Calculated properties

r2SCAN predicts that 2H delafossite AgInO$_2$ has a B$_0$ of 127 GPa. r2SCAN with spin–orbit coupling gives NH$_4$(HF)$_3$F (R3c, no. 161) a hole-band spin splitting of 4 meV and a spin-orbit-induced spin splitting in the conduction band of 0.00 meV. r2SCAN predicts that SrPdPt$_2$O$_6$ (Cmmm, no. 65) has an elastic stiffness constant C$_{44}$ of 35.7 GPa, an elastic stiffness constant C$_{55}$ of 40.4 GPa and an elastic stiffness constant C$_{66}$ of 81.1 GPa. HSE06 predicts that MgTeO$_4$ (Cmmm, no. 65) has a theoretical lowest direct bandgap of 2.77 eV, a theoretical band gap including spin-orbit coupling of 2.78 eV and a theoretical E$_g$^dir (with SOC) of 2.78 eV. r2SCAN predicts that Mg2Ni3Rh (R-3m) has a L* of 84, a CIELAB a* (+ red, − green) of -1, a color parameter b* of 4 and a metric chroma C*$_{ab}$ of 4. r2SCAN predicts that Y$_5$Ir$_2$Zn (I4/mcm, no. 140) has a modulus of rigidity (G) of 23.5 GPa, a Young's modulus (Y) of 63.0 GPa, a Poisson's ratio σ of 0.34, a ρ of 7.52 g/cc, an inverse volume compressibility of 64.2 GPa and a universal anisotropic index of 0.42. r2SCAN predicts that Ti$_3$Ru$_2$Pt (P4/mmm, no. 123) has a modulus of rigidity (G) of 79.5 GPa, a Young's modulus (Y) of 213 GPa, a Poisson's ratio σ of 0.34, a ρ of 10.1 g/cc, an inverse volume compressibility of 221 GPa and a universal anisotropic index of 0.01. r2SCAN+rVV10 gives C16H13N3O5 (P21) an occupation n_2p per N atom of 2.2 and a centre of gravity of the occupied N 2p states with respect to the top of the valence band of -7.13 eV. r2SCAN predicts that La4CuAl (P21/m) has a La 5d PDOS at E$_F$ (states/eV/La atom) of 0.98, a La 4f PDOS at E$_F$ (states/eV/La atom) of 0.11, a Cu 3d PDOS at E$_F$ (states/eV/Cu atom) of 0.091 and an Al 3p PDOS at E$_F$ (states/eV/Al atom) of 0.46. r2SCAN gives Pt$_{12}$ZnSn$_3$ (P4/mmm, no. 123) an E$_f$ of -0.39 eV atom⁻¹. r2SCAN predicts that CaSnIrO6 (P-31c) has an electron density-of-states effective mass of 3.4 m0, a 300 K effective density of conduction-band states N$_C$ of 1.5e+20 cm^-3, a ΔE to next CB (same spin) of 0.00 eV, an effective mass of a hole (m*$_h$) of 3.3 m0, a hole density-of-states effective mass of 4.6 m0 and an effective DOS N$_v$ (T = 300 K) of 2.5e+20 cm^-3. r2SCAN gives Hf$_2$FeRu (P4/mmm, no. 123) an occupation n_5d per Hf atom of 3.0, a normalized first moment of the occupied Hf 5d projected density of states about E$_F$ of -2.58 eV, an occupation n_3d per Fe atom of 6.9, a normalized first moment of the occupied Fe 3d projected density of states about E$_F$ of -1.58 eV, an occupation n_4d per Ru atom of 7.4 and a normalized first moment of the occupied Ru 4d projected density of states about E$_F$ of -2.71 eV. r2SCAN predicts that FeIr3 (P4/mmm) has a V/N of 13.7 Å³/atom. r2SCAN predicts that Tc$_6$PdPt (P$\bar{6}$m2, no. 187) has a plasma energy of 5.36 eV, an rms band velocity at the Fermi level of 6.66 ×10⁵ m/s, a bulk resistivity × electron mean free path of 12.1 ×10⁻¹⁶ Ω m², a smallest intraband plasma frequency of 5.01 eV, a maximum Drude plasma frequency of 5.99 eV and a ρλ along the most favorable axis of 9.30 ×10⁻¹⁶ Ω m². r2SCAN predicts that Nb$_2$Te$_2$S (P2$_1$/m, no. 11) has a V/N of 23.1 Å³/atom. r2SCAN predicts that LaPdAu2 (Pmmn) has a L* of 71, a CIELAB a* (+ red, − green) of 2, a color parameter b* of 3 and a metric chroma C*$_{ab}$ of 4.